With HSE06 on r2SCAN+rVV10 geometries, we obtain for rock salt Al0.67Sc0.33N with Ti on 8.33% of the cation sites and C on 8.33% of the anion sites (stress-free, one quasi-random Al28Sc16Ti4C4N44 cell) (remark: this method missed its lab check) a calculated band gap (counting any defect levels) of 1.35 eV.

With HSE06 on r2SCAN+rVV10 geometries, we obtain for a bilayer of GaSe-type GaInS2 (S-Ga-In-S from the bottom) on GaSe in AbbA CaaC stacking (stacking written from the bottom layer up, anion sites capitalized, lattice mismatch fully accommodated by strain) (remark: not checked against measurements) a calculated band gap of 2.26 eV.

Calculations on polar orthorhombic (Pca21) HfO2 with Y on 3.12% of the cation sites and H on 1.56% of the anion sites (0 GPa, one Hf31YO63H quasirandom supercell, spatially uniform +P to −P switching, cross-plane oxygen motion through Pbcm) with HSE06 on r2SCAN+rVV10 geometries yield a calculated band gap (at the transition state) of 5.91 eV.

Calculations on antipolar orthorhombic (Pbca) Hf0.5Zr0.5O2 with Be on 3.12% of the cation sites and compensating vacancies on 1.56% of the O sites (clamped to the polar phase's (111) plane at +2% biaxial strain, in its own lowest orientation, one quasi-random Zr16Hf15BeO63 cell) with DFT-LDA (remark: not checked against measurements) yield a calculated band gap (counting any defect levels) of 3.79 eV.

Calculations on the antipolar Pbca phase of Hf0.5Zr0.5O2 with La and Ta substituted on 6.25% and 6.25% of the cation sites, respectively (Hf14Zr14La2Ta2O64 SQS supercell, one configuration, matched to the polar phase's (001) plane at 0% biaxial strain, own lowest-energy orientation) with HSE06 on r2SCAN+rVV10 geometries (remark: not checked against measurements) yield a calculated band gap (counting any defect levels) of 5.19 eV.

Calculations on vacancy-compensated Be-doped Pca2₁ ZrO2, Be on 3.12% of cation sites and vacancies on 1.56% of O sites (Zr31BeO63 SQS supercell, one configuration, matched to the polar phase's (111) plane at 0% biaxial strain, own lowest-energy orientation) with DFT-LDA (remark: not checked against measurements) yield a calculated band gap (counting any defect levels) of 3.64 eV.

Calculations on ZrO2, o-phase, Pbca, antipolar (epitaxial constraint: polar phase (101), biaxial strain +1%, orientation chosen by lowest energy for this phase) with HSE06 on r2SCAN+rVV10 geometries (remark: not checked against measurements) yield a calculated band gap of 5.42 eV.

Calculations on Ga-Lu codoped zincblende AlN with 8.33% and 8.33% of the cations replaced, respectively (0 GPa, Al40Ga4Lu4N48 quasirandom supercell, single configuration) with HSE06 on r2SCAN+rVV10 geometries (remark: this method missed its lab check) yield a calculated band gap (counting any defect levels) of 4.40 eV.

With HSE06 on r2SCAN+rVV10 geometries, we obtain for bilayer Al2Se3 in the α-In2Se3 structure with oppositely polarized layers (octahedral sides inward, AbBcA BaCcB stacking) (bottom-up stacking notation, uppercase anions) (remark: not checked against measurements) a calculated band gap of 2.33 eV.

Calculations on antipolar Pbca-HfO2 with 6.25% of the host cations replaced by cerium (Hf30Ce2O64 SQS supercell, one configuration, matched to the polar phase's (001) plane at +3% biaxial strain, own lowest-energy orientation) with HSE06 on r2SCAN+rVV10 geometries (remark: not checked against measurements) yield a calculated band gap (counting any defect levels) of 3.93 eV.

Calculations on Ce-alloyed SrHfO3 perovskite with 1 Ce on the Hf sublattice per 8 formula units (sp. gr. P-1, zero applied stress) with DD-PBE0 on r2SCAN+rVV10 geometries (remark: not checked against measurements) yield a calculated band gap of 5.04 eV.

With HSE06 on r2SCAN+rVV10 geometries, we obtain for zinc blende AlN with Be on 16.7% of the cation sites and Ti on 16.7% of the cation sites (stress-free, one quasi-random Al32Be8Ti8N48 cell) (remark: this method missed its lab check) a calculated band gap (counting any defect levels) of 3.34 eV.

Calculations on polar orthorhombic Hf0.5Zr0.5O2 (space group Pca2_1) with 6.25% of the cations replaced by Al and 3.12% by W (0 GPa, Zr15Hf14Al2WO64 quasirandom supercell, single configuration) with HSE06 on r2SCAN+rVV10 geometries (remark: not checked against measurements) yield a calculated band gap (counting any defect levels) of 4.02 eV.

With HSE06 on r2SCAN+rVV10 geometries, we obtain for Li-Zr codoped zincblende GaN with 12.5% and 25% of the cations replaced, respectively (0 GPa, Ga30Zr12Li6N48 quasirandom supercell, single configuration) (remark: this method missed its lab check) a calculated band gap (counting any defect levels) of 1.93 eV.

Calculations on monoclinic P21/c Hf0.5Zr0.5O2 with 6.25% cation-site Lu doping and 1.56% of O sites vacant for charge compensation (Hf15Zr15Lu2O63 SQS supercell, one configuration, matched to the polar phase's (001) plane at 0% biaxial strain, own lowest-energy orientation) with HSE06 on r2SCAN+rVV10 geometries (remark: not checked against measurements) yield a calculated band gap (counting any defect levels) of 5.01 eV.

Calculations on monolayer PtSSe on monolayer PtS2, S-Pt-Se from the bottom, in AbC BcA stacking (stacking written from the bottom layer up, anion sites capitalized, lattice mismatch fully accommodated by strain) with rev-vdW-DF2 (remark: not checked against measurements) yield a calculated band gap of 0.94 eV.